At the vdW-DF-C09 level, LiNbIrGa (F-43m) shows a CBM effective mass of 0.27 m_e. At the GGA-PBEsol level, Cu3PS4 (I-42m) shows an enthalpy of formation of -0.32 eV atom⁻¹. According to MS-PBEl, HgAg4As2 (R-3m) has a density of states N(E) averaged over approximately E_F ± 0.2 eV of 0.350 states/eV per atom. According to r2SCAN+rVV10, Ir6LiAl5 (Cmmm) has a density of states N(E) averaged over approximately E_F ± 0.4 eV of 0.185 states/eV per atom. At the LAK level, HfTiO4 (Pmmn) shows a calculated electronic band gap of 2.86 eV. In experiments on HfTiO4 (orthorhombic, Pbcn), the optical gap is 3.42 eV (film, annealed, indirect allowed transition, XPS Hf:Ti 0.38:0.62, optical absorption). According to MACE-MPA-0 (machine-learned potential), BaCa2Cu2In2 (R-3m) (remark: doubtful: it relaxed to a cell whose proportions differ from the given one's by over 8%; without LO-TO splitting) has a highest-frequency Γ mode without LO–TO splitting of 178 1/cm. According to r²SCAN, HfAg (P4/nmm) (+1.5% shear strain between [100] and [001]) has a density of states N(E) averaged over approximately E_F ± 0.2 eV of 0.522 states/eV per atom, a Fermi-surface average of v_F of 4.768 10⁵ m/s, an energy relative to the unstrained structure of 1.036 meV per atom and a tangential stress of 1.134 GPa. According to HSE, Ba6MgZn2In3 (Immm) has a density of states N(E) averaged over approximately E_F ± 0.4 eV of 0.675 states/eV per atom. According to HISS, ZrVS3Se (Pm) (-1.5% [010] uniaxial strain) (remark: doubtful: the run may have ended in a false, metastable or unconverged electronic or spin state) has a maximum atom-resolved spin moment of 1.726 Bohr magnetons. At the MACE-MPA-0 (machine-learned potential) level, ZrCoZn5 (P4/mmm) (biaxially strained by -0.8% in the (001) plane) shows a V/N of 16.2 Å^3/atom. At the OFR2 level, Ti5In2Sn (I4/mmm) shows a density of states N(E) averaged over approximately E_F ± 0.2 eV of 1.011 states/eV per atom. According to r²SCAN, Ta3W3Mo2 (Immm) (-1.2% [001] uniaxial strain) has a largest Ta–ligand distance in the first coordination shell of 2.803 Å and a mean ε_trans of 0.400 %. At the GGA-PBEsol level, GaAl4P2As3 (R3m) shows a calculated minimum direct band gap of 1.498 eV. According to OFR2, VPtS2Se2 (Pm) (on the lattice of TaPtS2Se2) has a maximum atom-resolved spin moment of 1.185 Bohr magnetons. According to HSE, Ba3As2Sb (P-62m) has a calculated electronic band gap of 0.81 eV. At the HSEsol level, Sn3Ge2 (Cm) (shear strain of +2.4% between the [100] and [010] directions) shows a density of states N(E) averaged over approximately E_F ± 0.2 eV of 0.370 states/eV per atom.